Computed values

| formula | symmetry | theory | G-modulus [GPa] | Young's modulus [GPa] |
|---|---|---|---|---|
| As1 La1 Mn1 O6 | P312, No. 149 | r2SCAN meta-GGA | 67 | 178 |